First-principles data

orthorhombic ordered W0.5Mo0.5 (space group Imma), (010) slab, thickness t = 6.7 Å by EAM (force field) -> surface energy 2.37 J m⁻²
CeOS (space group P3m1), sheet, 1 layer by PBE+D3(BJ) -> mean distance to the closest neighbouring atom 2.467 Å, distance between the outermost atomic planes 10.97 Å, unit-cell parameter a 3.864 Å